Computed values

Compound  System  Theory  Remark  Ge 2p core-level shift (CLS) referenced to the same atom in the defect-free cell [eV]
pseudomorphic Si0.5Ge0.5 on Si(001)  Ge atom (bonded to 3 Si at 2.39 to 2.59 Å and 1 Ge at 2.51 Å; 2.1 Å from the defect's centre; 2.1 Å into the Si0.5Ge0.5 from the interface) at a Ge vacancy (charge -2; 0.7 Å into the Si0.5Ge0.5 from the interface) in a stack  HSE06 ΔSCF  atoms' shifts narrowly missed their lab check; one small model of the interface  -0.79